According to HISS, C34H44 (space group P-1) (at 1.5 GPa) has a calculated minimum direct energy gap of 2.249 eV. At the mTASK level, CdAl4Sb4S (space group R3m, rhombohedral) shows a calculated minimum direct energy gap of 1.991 eV. According to HSE06@PBE, CaZnO2 (space group Pmmn) (-2.4% biaxial strain in the (001) plane) has a calculated minimum direct energy gap of 4.835 eV. At the DD-RSH-CAM level, phosphoric acid (H3PO4) (space group Cm, monoclinic) shows a calculated minimum direct energy gap of 11.49 eV. At the DFT (LDA) level, C10H8I2N2Pt (space group C2/c) (at 1.5 GPa) shows a calculated minimum direct energy gap of 1.487 eV. According to DFT-r2SCAN, CdPbSeTe (space group P4/nmm, tetragonal) (pressure: 3 GPa) has a calculated minimum direct energy gap of 1.218 eV. At the rVV10 level, C34H28N4 (space group C2/m, monoclinic) shows a calculated minimum direct energy gap of 0.868 eV. According to DFT-HSE06, B7N2P3As2 (space group R3m, rhombohedral) has a calculated minimum direct energy gap of 0.999 eV. According to HSE06+D3(BJ), C32H26P2O4 (space group P-1, triclinic) has a calculated minimum direct energy gap of 1.851 eV, an isotropic shear modulus μ (Hill approximation) of 4.60 GPa, a Hill Young's modulus E_H of 12.15 GPa and a Poisson's ratio (Voigt–Reuss–Hill average) of 0.319. At the DFT-r2SCAN level, MgZnSSe (space group Pm) (-0.8% biaxial strain in the (001) plane) shows a calculated minimum direct energy gap of 2.610 eV. At the WC level, Al4B2N2As3P (space group P1, triclinic) (remark: doubtful: the gap is so narrow that the bands may be crossed or inverted) shows a calculated minimum direct energy gap of 0.167 eV. According to r2SCAN0, Rb2HgSe2 (space group C2/m) has a calculated minimum direct energy gap of 3.250 eV. According to GW (G₀W₀@r2SCAN), Cs4KCuO2Te (space group P4/mmm) has a calculated minimum direct energy gap of 1.808 eV. According to DFT-r2SCAN, K2S3 (space group Cmc21) (+2.4% uniaxial strain along [100], other dimensions held) has a calculated minimum direct energy gap of 1.612 eV. At the DFT-HSE06 level, CdHgZn8Se6Te4 (space group C2, monoclinic) shows a calculated minimum direct energy gap of 1.471 eV. According to DFT-r2SCAN, C8H32N4O16P4 (space group I-4, tetragonal) (pressure: 1 GPa) has a calculated minimum direct energy gap of 6.308 eV.